(110)-oriented rock-salt scandium mononitride surface, terminated by half a layer of ScN over ScN by r2SCAN meta-GGA -> vertical relaxation of surface scandium (negative towards the centre of the slab) -0.21 Å, vertical relaxation of surface nitrogen (negative towards the centre of the slab) -0.18 Å
PF$_{5}$ (phosphorus(V) fluoride) (I4/m), (100) surface plane, terminated by half a layer of F over F by r2SCAN+rVV10 -> vertical relaxation of surface fluorine (negative towards the centre of the slab) 0.03 Å
(10-11)-oriented TlCrTe$_{2}$ surface (P-3m1), terminated by half a layer of Te over half a layer of Cr, half a layer of Te and Tl by r2SCAN+rVV10 -> vertical relaxation of surface tellurium (negative towards the centre of the slab) 0.13 Å
ScNiC2 (P4/nmm), (111) surface, ending in C over ScC by r2SCAN meta-GGA -> vertical relaxation of surface carbon (negative towards the centre of the slab) -0.19 Å
Sr5Bi2O2 (P4/mmm), (101) surface, ending in half a plane of Bi over Sr by r2SCAN+rVV10 -> vertical relaxation of surface bismuth (negative towards the centre of the slab) -0.29 Å
MnCoB3 (Cmcm), (131) surface, ending in CoB3 over Mn by r2SCAN meta-GGA -> vertical relaxation of surface boron (negative towards the centre of the slab) -0.05 Å, vertical relaxation of surface cobalt (negative towards the centre of the slab) -0.18 Å
(101)-oriented TaPd surface (P4/nmm), terminated by Ta over Pd by r2SCAN meta-GGA -> vertical relaxation of surface tantalum (negative towards the centre of the slab) -0.36 Å
BiCuOSe (bismuth copper selenium oxide) (P4/nmm), (100) surface plane, terminated by BiCuOSe over BiCuOSe by r2SCAN meta-GGA -> vertical relaxation of surface bismuth (negative towards the centre of the slab) -0.18 Å, vertical relaxation of surface copper (negative towards the centre of the slab) -0.49 Å, vertical relaxation of surface oxygen (negative towards the centre of the slab) -0.02 Å, vertical relaxation of surface selenium (negative towards the centre of the slab) 0.11 Å